Calculated properties

Q: What does scalar-relativistic Hartree-Fock give for a pair of neutral La and Bi atoms in vacuum (lowest electronic state found, relative to the separate atoms) (remark: not checked against measurements; lacks spin-orbit coupling, which matters here)?
A: The two-body interaction energy at 2 Å separation is 11.27 eV, the two-body interaction energy at 2.2 Å separation is 4.971 eV, the two-body interaction energy at 2.4 Å separation is 1.887 eV and the two-body interaction energy at 2.6 Å separation is 0.487 eV.

Task: estimate the scalar-relativistic LDA result for a pair of neutral As and Br atoms in vacuum (lowest electronic state found, relative to the separate atoms) (remark: not checked against measurements).
Answer: two-body interaction energy at 0.25 Å separation 11648.3 eV, two-body interaction energy at 0.3 Å separation 7504.9 eV, two-body interaction energy at 0.35 Å separation 5010.8 eV, two-body interaction energy at 0.4 Å separation 3501.6 eV, two-body interaction energy at 0.45 Å separation 2496.7 eV and two-body interaction energy at 0.5 Å separation 1822.4 eV

Task: estimate the transition-state theory on r²SCAN+rVV10 result for the reaction Ta(NMe2)5 → C10H29N5Ta* + H* (by C-H scission; Ta(NMe2)5 = pentakis(dimethylamido)tantalum) at a full inhibitor layer of acetic acid (bound by AcOH → C2H3O2* + ½ H2; 6.7 per nm²), less one molecule per cell, on clean (111) surface of copper (1.48 nm² cell, gas at 10 Pa) (remark: not checked against measurements; the inhibitors move aside, over an unknown barrier; with estimated vibrations).
Answer: Arrhenius activation energy for reaction from the adsorbed state (250 °C) 1.64 eV, log10(ν / s⁻¹) of the reaction out of the adsorbed state at 250 °C 14.1, log k (base 10, k in s⁻¹) for the surface reaction from the adsorbed state at 250 °C -1.7, decadic logarithm of the reverse reaction rate constant, k in s⁻¹, at 250 °C -0.5 and log10 of the reaction probability per surface collision at 250 °C -14.1

Task: estimate the r²SCAN+rVV10 result for the reaction Ge-H* + SiHCl3 → Ge-SiHCl2* + HCl on H-terminated Si0.5Ge0.5(100)-(2×1) (one H per dimer atom) (1.22 nm² cell) (remark: this method missed its lab check on barriers; one random arrangement of the alloy; other bonds change too).
Answer: activation barrier from the adsorbed state 1.75 eV and transition-state energy relative to the separated reactants 1.44 eV